1. low-density amorphous InGaZnO₄ (4.75 g/cm³), O atom (bonded to 1 Ga and 2 Zn at 1.82 to 1.95 Å), undefected host, quenched structure no. 7: r2SCAN with semicore states (remark: such values missed their lab check; a learned potential made the glass) C_Q (e²qQ/h) of ¹⁷O 4.74 MHz